Calculated properties

| Formula | Symmetry | System | Functional | Remark | Result |
|---|---|---|---|---|---|
| clean Cu(111) | - | HfCl4 adsorbed on a full inhibitor layer of ethanol (bound by EtOH → C2H5O* + ½ H2; 4.7 per nm²), less one molecule per cell,, in-plane cell area 1.48 nm² | r2SCAN+rVV10 | not checked against measurements; includes a rearrangement of the surface; the inhibitors move aside, over an unknown barrier | non-dissociative adsorption energy (negative if bound) -2.54 eV |
| the reaction MoOI* → MoI* + O* on Mo(321) | - | - | harmonic transition-state theory on rev-vdW-DF2 | this method missed its lab check on barriers | log10 of the rate constant of the forward reaction in s⁻¹ at 200 °C 6.0; log10 of the rate constant of the forward reaction in s⁻¹ at 300 °C 7.2; log10 of the rate constant of the forward reaction in s⁻¹ at 400 °C 8.0; log10 of the backward rate constant in site⁻¹ s⁻¹ at 300 °C and unit coverages 7.8 |
| bilayer of α-In2Se3 (fourfold side down) on α-In2Se3 (fourfold side up) with its upper layer shifted 5/12 of the cell's long diagonal from AcBbA AbBcA stacking | - | at +4% biaxial strain, sites lettered from the bottom, anions in capitals, AcBbA BcCaB is at 1/3 | r2SCAN+rVV10 | not checked against measurements | stacking energy relative to AcBbA BcCaB 13.80 meV per unit cell; interlayer distance between facing atomic planes 3.100 Å; electrostatic potential of the top vacuum region relative to the bottom one 21.0 mV |
| 2H-WSe2 | P6_3/mmc | Cd dopant on a W site, each chemical potential set to the energy per atom of the pure element | rev-vdW-DF2 with HSE06 band edges | not checked against measurements | formation energy ΔEf with the Fermi level at the center of the bandgap 4.21 eV; most stable charge state with the Fermi level at midgap -1 e |